First-principles data

At the r2SCAN+SOC level, holes in monoclinic Cd<sub>2</sub>Si<sub>2</sub>As<sub>3</sub>P (space group C2) shows a Seebeck coefficient at 900 K (doping 1e+18 per cm³) of 668 μV/K, a Seebeck coefficient at 900 K (doping 1e+19 per cm³) of 473 μV/K, a Seebeck coefficient at 900 K (doping 1e+20 per cm³) of 291 μV/K and a Seebeck coefficient at 900 K (doping 1e+21 per cm³) of 144 μV/K.
At the hybrid DFT (HSE06) level, conduction-band electrons in trigonal Li<sub>3</sub>SmBi<sub>2</sub> (space group P-3m1) shows a Seebeck coefficient at 900 K (doping 1e+18 per cm³) of -6 μV/K, a Seebeck coefficient at 900 K (doping 1e+19 per cm³) of -19 μV/K, a Seebeck coefficient at 900 K (doping 1e+20 per cm³) of -119 μV/K and a Seebeck coefficient at 900 K (doping 1e+21 per cm³) of -113 μV/K.
At the r2SCAN+SOC level, electrons in rhombohedral B4C (space group R-3m) shows a Seebeck coefficient at 900 K (doping 1e+18 per cm³) of -792 μV/K, a Seebeck coefficient at 900 K (doping 1e+19 per cm³) of -594 μV/K, a Seebeck coefficient at 900 K (doping 1e+20 per cm³) of -396 μV/K and a Seebeck coefficient at 900 K (doping 1e+21 per cm³) of -201 μV/K.
At the r2SCAN+SOC level, holes in orthorhombic Ga<sub>2</sub>GeO<sub>5</sub> (space group Pnnm) (remark: The holes are so heavy that they may hop rather than move in bands, which the calculation assumes) shows a Seebeck coefficient at 900 K (doping 1e+18 per cm³) of 834 μV/K, a Seebeck coefficient at 900 K (doping 1e+19 per cm³) of 636 μV/K, a Seebeck coefficient at 900 K (doping 1e+20 per cm³) of 437 μV/K and a Seebeck coefficient at 900 K (doping 1e+21 per cm³) of 241 μV/K.
At the HSE06+SOC level, conduction-band electrons in 2H-AlN shows a Seebeck coefficient at 900 K (doping 1e+18 per cm³) of -486 μV/K, a Seebeck coefficient at 900 K (doping 1e+19 per cm³) of -291 μV/K and a Seebeck coefficient at 900 K (doping 1e+20 per cm³) of -123 μV/K.
At the HSE06+SOC level, holes in In2AlAsSe3 (space group Cm) shows a Seebeck coefficient at 900 K (doping 1e+18 per cm³) of 679 μV/K, a Seebeck coefficient at 900 K (doping 1e+19 per cm³) of 482 μV/K, a Seebeck coefficient at 900 K (doping 1e+20 per cm³) of 284 μV/K and a Seebeck coefficient at 900 K (doping 1e+21 per cm³) of 93 μV/K.
According to HSE06+SOC, holes in monoclinic HfO<sub>2</sub> has a Seebeck coefficient at 900 K (doping 1e+18 per cm³) of 789 μV/K, a Seebeck coefficient at 900 K (doping 1e+19 per cm³) of 590 μV/K, a Seebeck coefficient at 900 K (doping 1e+20 per cm³) of 392 μV/K and a Seebeck coefficient at 900 K (doping 1e+21 per cm³) of 196 μV/K.
At the r2SCAN+SOC level, holes in tetragonal Ca<sub>2</sub>TiO<sub>4</sub> (space group I4/mmm) shows a Seebeck coefficient at 900 K (doping 1e+18 per cm³) of 781 μV/K, a Seebeck coefficient at 900 K (doping 1e+19 per cm³) of 583 μV/K, a Seebeck coefficient at 900 K (doping 1e+20 per cm³) of 386 μV/K and a Seebeck coefficient at 900 K (doping 1e+21 per cm³) of 198 μV/K.
At the r2SCAN+SOC level, holes in monoclinic Sn<sub>2</sub>O<sub>3</sub> (space group C2/m) shows a Seebeck coefficient at 900 K (doping 1e+18 per cm³) of 744 μV/K, a Seebeck coefficient at 900 K (doping 1e+19 per cm³) of 546 μV/K, a Seebeck coefficient at 900 K (doping 1e+20 per cm³) of 348 μV/K and a Seebeck coefficient at 900 K (doping 1e+21 per cm³) of 152 μV/K.
At the HSE06+SOC level, holes in MgAsS3 (space group C2/m) shows a Seebeck coefficient at 900 K (doping 1e+18 per cm³) of 817 μV/K, a Seebeck coefficient at 900 K (doping 1e+19 per cm³) of 619 μV/K, a Seebeck coefficient at 900 K (doping 1e+20 per cm³) of 421 μV/K and a Seebeck coefficient at 900 K (doping 1e+21 per cm³) of 222 μV/K.
At the r2SCAN+SOC level, conduction-band electrons in monoclinic BiP<sub>3</sub>O<sub>9</sub> (space group P2<sub>1</sub>/c) shows a Seebeck coefficient at 900 K (doping 1e+18 per cm³) of -776 μV/K, a Seebeck coefficient at 900 K (doping 1e+19 per cm³) of -577 μV/K, a Seebeck coefficient at 900 K (doping 1e+20 per cm³) of -378 μV/K and a Seebeck coefficient at 900 K (doping 1e+21 per cm³) of -178 μV/K.
At the r2SCAN+SOC level, conduction-band electrons in orthorhombic Rb<sub>2</sub>CdO<sub>2</sub> (space group Pbcn) shows a Seebeck coefficient at 900 K (doping 1e+18 per cm³) of -516 μV/K, a Seebeck coefficient at 900 K (doping 1e+19 per cm³) of -320 μV/K and a Seebeck coefficient at 900 K (doping 1e+20 per cm³) of -143 μV/K.
At the HSE06+SOC level, conduction-band electrons in triclinic Ba<sub>2</sub>Te<sub>3</sub> (space group P-1) shows a Seebeck coefficient at 900 K (doping 1e+18 per cm³) of -646 μV/K, a Seebeck coefficient at 900 K (doping 1e+19 per cm³) of -449 μV/K, a Seebeck coefficient at 900 K (doping 1e+20 per cm³) of -256 μV/K and a Seebeck coefficient at 900 K (doping 1e+21 per cm³) of -96 μV/K.
At the r2SCAN+SOC level, electrons in Zn3BeTe4 (space group I-42m) shows a Seebeck coefficient at 900 K (doping 1e+18 per cm³) of -686 μV/K, a Seebeck coefficient at 900 K (doping 1e+19 per cm³) of -489 μV/K, a Seebeck coefficient at 900 K (doping 1e+20 per cm³) of -300 μV/K and a Seebeck coefficient at 900 K (doping 1e+21 per cm³) of -143 μV/K.
According to HSE06+SOC, holes in orthorhombic TiS<sub>5</sub> (space group Cmcm) has a Seebeck coefficient at 900 K (doping 1e+18 per cm³) of -17 μV/K, a Seebeck coefficient at 900 K (doping 1e+19 per cm³) of 6 μV/K and a Seebeck coefficient at 900 K (doping 1e+20 per cm³) of 77 μV/K.
According to HSE06+SOC, electrons in AsSe2 (space group C2) has a Seebeck coefficient at 900 K (doping 1e+18 per cm³) of -704 μV/K, a Seebeck coefficient at 900 K (doping 1e+19 per cm³) of -506 μV/K, a Seebeck coefficient at 900 K (doping 1e+20 per cm³) of -310 μV/K and a Seebeck coefficient at 900 K (doping 1e+21 per cm³) of -129 μV/K.
At the r2SCAN+SOC level, conduction-band electrons in rhombohedral PtS<sub>2</sub> (space group R-3m) (remark: The undoped crystal's own electrons and holes change the coefficient by 10 μV/K or more up to 10¹⁸ per cm³ at 900 K, and the second set's often at heavier doping and lower temperature too. Those values hang on the gap, and on giving electrons and holes the same relaxation time. r2SCAN usually makes a gap too narrow. HSE06 gives these bands a gap of 1.55 eV) shows a Seebeck coefficient at 900 K (doping 1e+18 per cm³) of -498 μV/K, a Seebeck coefficient at 900 K (doping 1e+19 per cm³) of -561 μV/K, a Seebeck coefficient at 900 K (doping 1e+20 per cm³) of -373 μV/K and a Seebeck coefficient at 900 K (doping 1e+21 per cm³) of -183 μV/K.
At the HSE06+SOC level, holes in monoclinic In<sub>3</sub>SiF<sub>7</sub> (space group Cm) shows a Seebeck coefficient at 900 K (doping 1e+18 per cm³) of 732 μV/K, a Seebeck coefficient at 900 K (doping 1e+19 per cm³) of 533 μV/K, a Seebeck coefficient at 900 K (doping 1e+20 per cm³) of 335 μV/K and a Seebeck coefficient at 900 K (doping 1e+21 per cm³) of 138 μV/K.
At the r2SCAN+SOC level, conduction-band electrons in half-Heusler YAuPb (remark: The undoped crystal's own electrons and holes change the coefficient by 10 μV/K or more up to 10²⁰ per cm³ at 300 K, up to 10²⁰ at 600 K and up to 10²⁰ at 900 K, and the second set's often at heavier doping and lower temperature too. Those values hang on the overlap, and on giving electrons and holes the same relaxation time. r2SCAN can close a real gap. HSE06 gives these bands no gap) shows a Seebeck coefficient at 900 K (doping 1e+18 per cm³) of -49 μV/K, a Seebeck coefficient at 900 K (doping 1e+19 per cm³) of -53 μV/K, a Seebeck coefficient at 900 K (doping 1e+20 per cm³) of -83 μV/K and a Seebeck coefficient at 900 K (doping 1e+21 per cm³) of -113 μV/K.
At the HSE06+SOC level, conduction-band electrons in monoclinic Sr<sub>2</sub>Pt<sub>3</sub>O<sub>8</sub> (space group C2/m) shows a Seebeck coefficient at 900 K (doping 1e+18 per cm³) of -768 μV/K, a Seebeck coefficient at 900 K (doping 1e+19 per cm³) of -569 μV/K, a Seebeck coefficient at 900 K (doping 1e+20 per cm³) of -371 μV/K and a Seebeck coefficient at 900 K (doping 1e+21 per cm³) of -172 μV/K.
According to r2SCAN+SOC, electrons in Sr2LaTaO6 (space group P21/c) has a Seebeck coefficient at 900 K (doping 1e+18 per cm³) of -722 μV/K, a Seebeck coefficient at 900 K (doping 1e+19 per cm³) of -525 μV/K, a Seebeck coefficient at 900 K (doping 1e+20 per cm³) of -333 μV/K and a Seebeck coefficient at 900 K (doping 1e+21 per cm³) of -168 μV/K.
At the HSE06+SOC level, conduction-band electrons in rhombohedral Al<sub>6</sub>Ge<sub>5</sub> (space group R-3c) shows a Seebeck coefficient at 900 K (doping 1e+18 per cm³) of -342 μV/K, a Seebeck coefficient at 900 K (doping 1e+19 per cm³) of -492 μV/K, a Seebeck coefficient at 900 K (doping 1e+20 per cm³) of -310 μV/K and a Seebeck coefficient at 900 K (doping 1e+21 per cm³) of -132 μV/K.
At the r2SCAN+SOC level, holes in trigonal Ga<sub>2</sub>Al<sub>4</sub>O<sub>9</sub> (space group P-3c1) shows a Seebeck coefficient at 900 K (doping 1e+18 per cm³) of 851 μV/K, a Seebeck coefficient at 900 K (doping 1e+19 per cm³) of 653 μV/K, a Seebeck coefficient at 900 K (doping 1e+20 per cm³) of 454 μV/K and a Seebeck coefficient at 900 K (doping 1e+21 per cm³) of 258 μV/K.
According to HSE06+SOC, conduction-band electrons in monoclinic SrBi<sub>2</sub>F<sub>8</sub> (space group C2/m) has a Seebeck coefficient at 900 K (doping 1e+18 per cm³) of -808 μV/K, a Seebeck coefficient at 900 K (doping 1e+19 per cm³) of -610 μV/K, a Seebeck coefficient at 900 K (doping 1e+20 per cm³) of -411 μV/K and a Seebeck coefficient at 900 K (doping 1e+21 per cm³) of -211 μV/K.